First-principles data

According to r²SCAN+rVV10, NaPaBr₆ (C2/m, #12) has a mean Bader basin volume (Na) of 9.6 Å³, a mean Bader basin volume (Pa) of 18.9 Å³ and a mean Bader basin volume (Br) of 39.8 Å³.
According to r²SCAN, Ta3MoCo2 (Fmm2) has a mean Bader basin volume (Ta) of 15.3 Å³, a mean Bader basin volume (Mo) of 16.7 Å³ and a mean Bader basin volume (Co) of 13.6 Å³.